Within DFT-r2SCAN, the (110) surface of Sc2ZrPd3 in P4/mmm (6.8 Å film) is found to have a work function of 3.63 eV. Ga3SiCN3 in Pm was studied in DFT-PBEsol, where its Debye temperature from elastic constants equals 707.0 K. A neutral Mo vacancy in Mo2Ru3Si3Ge2 in P2/m (30-atom cell) was studied in DFT-r2SCAN, where its N(E) within ~0.4 eV of E_F equals 0.440 states/eV per atom. The (110) face of Ag3PTe4 in Pmn2_1 (11.3 Å slab) was studied in DFT-PBEsol, where its computed bandgap equals 0.56 eV. Ca3IrIn3Ge2 in P-62m was studied in PET-OMAD-S (machine-learned potential) (remark: without LO-TO splitting), where its maximum zone-center phonon frequency (no LO-TO splitting) equals 202 1/cm. Within LC-ωPBE, neutral hydrogen at an interstitial site in TlGeVCl6 in P312 (supercell of 27 atoms) is found to have a computed occupied-unoccupied gap of 5.768 eV, a M_tot per cell of 7 μB and a max. atomic spin moment m_s of 2.565 μB. Within DFT-r2SCAN, the (010) surface of Ba3Ag2Sn2 in C2/m (12.4 Å film) is found to have a work function of 2.66 eV. Within r2SCAN+SOC, silicon-site bismuth in WSi in P4/nmm (1-in-16 replacement) is found to have a N(E) within ~0.4 eV of E_F of 0.277 states/eV per atom. Within DFT-HSE06, a neutral Zr vacancy (next to 8 In, 1 Mg and 3 Zr) in MgZr5In6 in P-1 (24-atom cell) is found to have a N(E) within ~0.4 eV of E_F of 0.418 states/eV per atom. Within TM, neutral oxygen at an interstitial site in TiTa5C3 in R3 (supercell of 36 atoms) is found to have a N(E) within ~0.4 eV of E_F of 0.388 states/eV per atom. Neutral lanthanum on the cadmium site in CsLaCdTe3 in Cmcm (supercell of 36 atoms) was studied in DFT-HSE06, where its average outward breathing displacement of the defect's nearest neighbours equals 0.227 Å and its maximum host-atom displacement equals 0.338 Å. Ba4Cu3AuAs4 in Imm2 was studied in DFT-r2SCAN, where its ΔH_f equals -0.96 eV per atom. A neutral vacant iron site (site 3 of 3) in Fe7Ir in I4/mmm (32-atom cell, Ir-rich growth conditions) was studied in SevenNet-l3i5 (machine-learned potential), where its ΔE_f equals 1.27 eV. Within HSEsol+SOC, BaIrPdIn2 in P4/nmm is found to have a computed bandgap of 0.00 eV. Within r2SCAN+SOC, the (10-10) surface of Nb2RhAl3 in P63/mmc (13.5 Å film) is found to have a N(E) within ~0.2 eV of E_F of 0.471 states/eV per atom. The (100) face of Na2TlPO4 in I-42m (5.6 Å slab) was studied in HISS+SOC, where its valence band maximum below the vacuum level equals 6.98 eV. Fe substituting for Ni (next to 8 Al and 6 Ni) in RuNi3Al4 in P4/mmm (1 in 12) was studied in DFT-r2SCAN, where its N(E) within ~0.4 eV of E_F equals 0.402 states/eV per atom, its DOS spin polarization near E_F equals 3.49 %, its M_tot per cell equals 0.789 μB and its max. atomic spin moment m_s equals 1.359 μB. Within MS-PBEl, the (001) face of ordered Mg2In2.5Ga0.5 in P-1 (13.5 Å slab) (remark: doubtful) is found to have a N(E) within ~0.2 eV of E_F of 0.378 states/eV per atom. Within r2SCAN+rVV10, the (001) face of Y2OS2 in P2_1/c (6.7 Å slab) is found to have a CBM depth below vacuum of 3.39 eV. Within DFT-PBEsol, a neutral vacant phosphorus site in LiCdPSe4 in I-4 (supercell of 35 atoms) is found to have a M_tot per cell of 1 μB and a max. atomic spin moment m_s of 0.206 μB. Within r2SCAN-L, CaSn2Br6 in C2/m is found to have a m_e* of 0.56 m_e. Within r2SCAN+SOC, the (110) face of Pd5Ge in C2/m (13.3 Å slab) (remark: doubtful: it includes the strain energy of another functional's geometry) is found to have a surface energy of 1.43 J/m^2. Within DFT-PBEsol, the (001) face of PtPd2Cu in Cmcm (9.6 Å slab) is found to have a surface energy of 1.96 J/m^2. Within DFT-HSE06, the (010) face of NaCoNi2O6 in C2/m (12.5 Å slab) is found to have a computed bandgap of 2.23 eV. Within DFT (LDA), zirconium-site iridium in zircon (ZrSiO4) (1-in-6 replacement) is found to have a M_tot per cell of 1 μB and a max. atomic spin moment m_s of 0.634 μB. Within PBEsol+SOC, the (0001) face of Mn2Ga2Sn in P-3m1 (5.0 Å slab) is found to have a work function of 4.71 eV. The (10-10) surface of TaCrAlC in P63mc (12.9 Å film) was studied in mBEEF, where its work function equals 4.31 eV. Within AM05, ScPtPd2 in P4/mmm is found to have a N(E) within ~0.4 eV of E_F of 0.708 states/eV per atom. Within DFT-HSE06, platinum-site zinc in PtTe in R-3m (1-in-14 replacement) (remark: doubtful: it includes the strain energy of another functional's geometry) is found to have an energy of substitution of 1.11 eV. Within DFT-r2SCAN, Ba3Sr3BiSb2Cl3 in Cm is found to have a ΔH_f of -1.82 eV per atom. Within DFT-PBEsol, rhodium-site ruthenium in Ti2Rh in I4/mmm (1-in-9 replacement) is found to have a N(E) within ~0.4 eV of E_F of 0.663 states/eV per atom. A neutral vacant chlorine site (next to 3 Mn) in MgMn2Cl6 in C2/m (supercell of 36 atoms) was studied in rVV10 (remark: not the ground state), where its computed largest E_g near the Fermi energy equals 1.466 eV and its computed occupied-unoccupied gap equals 0.076 eV.